* Pt3TeS2Se3 (Cm), sheet, 1 layer: DFT-r2SCAN (remark: doubtful) IP 5.6 eV
* HfZr2TiTe8 (P2/m), Br substituting for Te (next to 1 Ti and 2 Zr), 1 in 16: optB88-vdW (remark: doubtful: it includes the strain energy of another functional's geometry) substitutional energy -1.1 eV
* VMnTlCl₆ (No. 149): DFT-PBEsol DOS near EF (about ±0.4 eV) 0.461 states/eV per atom, DOS spin polarization near EF 100 %, maximum site-projected spin moment 4.340 μB
* CrCoMgS₄ (No. 74), S-site Bi (next to 2 Co, 1 Cr and 1 Mg), 1 in 16: DFT-PBEsol (remark: doubtful: this method may have relaxed the cell to another structure than the given one) substitutional energy 2.4 eV
* Ba4LaO5 (I4), (100) surface, 17.1 Å film: HSEsol WF 2.4 eV
* Al₇P₂AsSb₄ (No. 160), Sb-site Ge (site 1 of 4), 1 in 16: DFT (LDA) (remark: doubtful: it includes the strain energy of another functional's geometry) substitutional energy 0.6 eV
* TaRh (P21/m): DFT-HSE06 DOS near EF (about ±0.4 eV) 0.537 states/eV per atom
* Rh₂TaMg (No. 139), (100) surface plane, 6.3 Å film: DFT-HSE06 DOS near EF (about ±0.2 eV) 0.722 states/eV per atom
* ordered InP₀.₅As₀.₅ (No. 31), (100) surface plane, 8.5 Å film: DFT-r2SCAN IP 5.3 eV
* Cu₄Pt₅W (No. 123), (110) surface plane, 3.9 Å film: DFT-PBEsol DOS near EF (about ±0.2 eV) 1.023 states/eV per atom
* Zr6RuIn (R-3), neutral In interstitial, 32-atom cell: optB88-vdW DOS near EF (about ±0.4 eV) 1.012 states/eV per atom
* Al₂Pt₃Sc (No. 194), (101̄0) surface plane, 11.1 Å film: DFT-HSE06 theoretical bandgap 0.0 eV
* Zr3Mn3Ge2Si (P-62m): DFT-r2SCAN DOS near EF (about ±0.2 eV) 0.403 states/eV per atom, DOS spin polarization near EF 22.86 %, maximum site-projected spin moment 3.420 μB
* NiRu₂Mo, (100) film, about 8 Å thick ({11-20} on the underlying hexagonal axes): DFT-PBEsol DOS near EF (about ±0.2 eV) 1.234 states/eV per atom
* AsSe₂ (No. 5), sheet, 1 layer: DFT-r2SCAN CBM depth below vacuum 3.4 eV
* NiRb₃F₇ (No. 127), F-site O (6-fold site), 1 in 28: MS0 net magnetic moment of the simulation cell (spin only) 1 μB
* beta-indium(II) selenide, In-site Hg, 1 in 16: HSE06+D3(BJ) (remark: doubtful) net magnetic moment of the simulation cell (spin only) 0.500 μB, maximum site-projected spin moment 0.047 μB
* KAgF5 (C2/m), (100) surface, 12.7 Å film: DFT-r2SCAN WF 8.9 eV
* SrAl2Te4 (I422), (100) surface, 8.2 Å film: TASK IP 6.0 eV
* RhLaSr₂ (No. 160): DFT-PBEsol Debye characteristic temperature from elastic data 138.1 K
* ordered Sn₀.₅Ge₀.₅ (No. 4), (100) surface plane, 12.6 Å film, hydrogen-capped: PET-OMat-S (machine-learned potential) surface energy γ relative to the bulk crystal and gas-phase H₂ 0.410 J m-2
* AlCr₅ (No. 123), (110) surface plane, 8.1 Å film: MACE-MPA-0 (machine-learned potential) E_surf 2.5 J m-2
* CuAgS₆ (No. 12), sheet, 1 layer: HISS DOS near EF (about ±0.2 eV) 0.265 states/eV per atom
* Zn₄RbAs₃ (No. 123), neutral As vacancy (8-fold site), 32-atom cell: WC (remark: doubtful) net magnetic moment of the simulation cell (spin only) 0.000 μB, maximum site-projected spin moment 0.000 μB